First-principles data

[GGA-PBE] monoclinic Cd3ZnSe2Te2 in No. 8, -3% [001] uniaxial strain, lateral dimensions fixed: average electron effective mass = 0.06 m₀
[DFT-LDA] Bi2S3, two-dimensional structure: average electron effective mass = 0.31 m₀
[GGA-PBEsol] PtSSe, two-dimensional structure (remark: doubtful): average electron effective mass = 0.42 m₀
[GGA-PBE] Zn2SSe in P-4m2, +1.5% biaxial strain in the (001) plane, other dimensions held: average electron effective mass = 0.12 m₀
[GGA-PBEsol] monoclinic Ga2PAs in No. 8: average electron effective mass = 0.07 m₀
[GGA-PBEsol] trigonal Mg2Cd4S3Se3 in No. 156, at 4 GPa: average electron effective mass = 0.14 m₀
[LAK] rhombohedral Mg2CdZn5Te8 in No. 160: average electron effective mass = 0.13 m₀
[r2SCAN+rVV10] orthorhombic Sn2BiNbO6 in No. 38 (remark: doubtful): average electron effective mass = 1.40 m₀
[GGA-PBEsol] orthorhombic MgCdZn2S4 in No. 38, (010) biaxial strain, ε = +2.4%: average electron effective mass = 0.16 m₀
[TPSS] BaCaTi2O6 in Amm2: average electron effective mass = 0.65 m₀
[WC] rhombohedral Zr3Sn3N8 in No. 166: average electron effective mass = 0.51 m₀
[DFT-LDA] Mg2SiO4 in Fd-3m: average electron effective mass = 0.40 m₀
[GGA-PBEsol] rhombohedral Al8P3As5 in No. 160: average electron effective mass = 0.32 m₀
[GGA-PBE] rhombohedral SnSiO4 in No. 166: average electron effective mass = 0.44 m₀
[GGA-PBEsol] tetragonal K2TaNbO6 in No. 123 (remark: doubtful): average electron effective mass = 0.39 m₀
[GGA-PBE] monoclinic ZnAl6SnN8 in No. 6, under uniaxial strain of -1.5% in the [010] direction: average electron effective mass = 0.27 m₀
[GGA-PBEsol] orthorhombic SrSnS3 in No. 62, under uniaxial strain of +4.5% in the [100] direction: average electron effective mass = 0.55 m₀
[optB88-vdW] Mg2CdO3 in Immm, +1.5% biaxial strain in the (001) plane: average electron effective mass = 0.25 m₀
[GGA-PBE] In2NCl, two-dimensional structure: average electron effective mass = 0.14 m₀
[GGA-PBE] tetragonal LiAuRe2O8 in No. 82: average electron effective mass = 0.76 m₀
[r²SCAN] tetragonal YTaO4 in No. 119, lattice fixed to that of ScTaO4 (remark: doubtful): average electron effective mass = 0.47 m₀
[GGA-PBEsol] cubic AlP in No. 205: average electron effective mass = 0.21 m₀
[GGA-PBE] tetragonal CdSc2Te4 in No. 82, -4.5% [001] uniaxial strain, lateral dimensions fixed: average electron effective mass = 0.56 m₀
[DFT-LDA] orthorhombic HgTiO3 in No. 74: average electron effective mass = 0.44 m₀
[GGA-PBEsol] hexagonal CO2 in No. 180: average electron effective mass = 1.17 m₀
[GGA-PBEsol] monoclinic Ga3AlN4 in No. 6, at 16 GPa: average electron effective mass = 0.24 m₀
[GGA-PBEsol] monoclinic GeSc2Se2Te2 in No. 5 (remark: doubtful: the gap is so narrow that the bands may be inverted): average electron effective mass = 0.48 m₀
[r²SCAN] orthorhombic Ba2TiSnO6 in No. 25: average electron effective mass = 0.39 m₀
[PBE+rVV10L] tetragonal MgLa2O4 in No. 139: average electron effective mass = 0.57 m₀
[DFT-LDA] rhombohedral AlGa3O6 in No. 146: average electron effective mass = 0.28 m₀
[revPBE+D3] SnSb2Te4, sheet, +1.5% biaxial strain in its plane: average electron effective mass = 0.11 m₀
[r²SCAN] tetragonal MgHgS2 in No. 115, lattice fixed to that of CdHgS2: average electron effective mass = 0.17 m₀